Within r2SCAN molecular dynamics, one impact of a neutral 50 eV Ar atom on hydroxylated m-HfO2(-111) (2.3 terminal + 2.3 bridging OH nm⁻²) (incident along the normal, aimed at a point 0.1 Å from the highest Hf atom, on a line that passes 1.78 Å from O 0.7 Å below the top and 0.10 Å from Hf 1.7 Å below the top, slab at 0 K) (remark: the pseudopotentials make the closest collision's repulsion too high; one trajectory, not a mean) is found to have a maximum depth d_max of Ar below the topmost host atom (negative above it) of 0.41 Å, a r_min(projectile–H) over the trajectory of 2.20 Å, a r_min(projectile–Hf) over the trajectory of 1.38 Å and a r_min(projectile–O) over the trajectory of 1.98 Å.
Within r2SCAN molecular dynamics, one impact of a neutral 25 eV Ar atom on β-Si3N4(0001) with 6.0 NH2 and 6.0 NH per nm², after 4.0 exchanges per nm² of NH2 for F (incident along the normal, on a line that passes 1.43 Å from F 0.2 Å below the top and 1.64 Å from H 0.8 Å below the top, slab at 0 K) (remark: one trajectory, not a mean) is found to have a maximum depth d_max of Ar below the topmost host atom (negative above it) of 0.52 Å, a r_min(projectile–F) over the trajectory of 1.84 Å, a r_min(projectile–H) over the trajectory of 1.88 Å, a r_min(projectile–N) over the trajectory of 1.80 Å, a r_min(projectile–Si) over the trajectory of 1.82 Å and a max. recoil energy (target Si atoms) of 2.92 eV.